Calculated properties

When a Zn atom (bonded to 4 O; 3.47 Å from the defect) at interstitial H (charge -1; as a hydroxyl; nearest metals Ga at 2.3 Å, Ga at 2.5 Å, Ga at 2.5 Å, Zn at 3.0 Å and Zn at 3.5 Å) in amorphous Ga-Zn mixed oxide with a molar Ga-to-Zn ratio of 1:2 is calculated with r2SCAN meta-GGA (remark: not checked against measurements; a learned potential made the glass; metals trap two of the electrons, and in HSE06 such forms are almost never as stable as charge +1; without the cell's charged background, about 0.2 eV higher per unit of positive charge; with the core hole its sign may differ), the initial-state Zn 1s binding-energy shift (relative to its element's mean in the defect-free film) is 0.00 eV and the initial-state Zn 1s binding-energy shift (relative to the same atom without the defect) is -0.13 eV.